When CuGaSeS in Cc is calculated with derived from HSE06, and from the study of doping limits (r2SCAN, against HSE06's band edges), the Fermi energy range ΔE_F between the two doping limits is 1.47 eV.
We ran r2SCAN meta-GGA on a (112) slab of HfVP in Pnma, orthorhombic and found that its surface formation energy is 2.26 J m-2.
We ran r2SCAN meta-GGA on La2MnSb4 in P-4m2, tetragonal (transition: Curie) and found that its ΔE (magnetically ordered → spin-disordered) is 14 meV per spin, its ratio of spin-disordered to spin-ordered local moment magnitude is 99 % and its change in pressure from ordered to disordered local moments is 0.0 GPa.
When the (111) surface of LaAuBi2 in P4/nmm is calculated with r2SCAN+rVV10, the vacuum work function is 4.00 eV.
When Y2ScN3 in P-3m1, trigonal is calculated with r2SCANh, the calculated band gap is 1.01 eV.
When Li2TaO3 in Immm is calculated with r2SCAN+rVV10, the shear modulus is 110 GPa and the E-modulus is 269 GPa.
When the (11-1) surface of Ni3Mo2O8(TeO3) in C2/m is calculated with r2SCAN+U, the E_ads (H2O, metal/metalloid ion site) is -1.27 eV, the E_ads (NH3, metal/metalloid ion site) is -1.37 eV and the adsorption energy difference (H2O minus NH3) at a metal or metalloid cation site is 0.09 eV.
When Sc4C2As in Cmcm, orthorhombic is calculated with DFT (PBEsol), the E_form is -0.83 eV atom⁻¹.
When Rh5Pt4 in I4/mmm is calculated with r2SCAN meta-GGA (remark: the magnetic order is undecided), the magnetic moment is 0.44 μB per atom.
We ran r2SCAN meta-GGA on a (11-29) slab of Ca2Al7 in R-3m, rhombohedral and found that its surface formation energy is 0.86 J m-2.
We ran r2SCAN+rVV10 on a (210) slab of Sn5O6 in P2_1/c, monoclinic and found that its surface formation energy is 0.64 J m-2.
When Ga2Si2O7 in P-1, triclinic is calculated with r2SCAN meta-GGA, the magnetic moment is 0.00 μB per atom.